DFT results

| formula | symmetry | theory | result |
|---|---|---|---|
| Sn3Ti2SSe9 | P3m1 | GW (G₀W₀@HSE06) | calculated smallest direct gap 1.105 eV |
| Sr5V5O14 | P-3m1 | PBE+U | calculated gap between filled and empty bands at the mesh's k-points, which can be wider than the band gap (0 if under 0.1 eV) 0.75 eV |
| trigonal ordered HfTa0.5Nb0.5S4 | P3m1 | r²SCAN+rVV10 | density of states within about 0.4 eV of the Fermi level 0.338 states/eV per atom; shear modulus (Hill average) 29.56 GPa; Young's modulus (Hill average) 71.89 GPa; elastic constant C11 156.3 GPa; elastic constant C12 34.66 GPa; elastic constant C13 9.26 GPa |
| trigonal barium zirconium palladium antimonide BaZrPd2Sb2 | P-3m1 | r²SCAN | lattice constant a 4.582 Å; lattice constant c 8.235 Å; density 7.597 g/cm³; mean distance to the nearest neighbour 2.884 Å |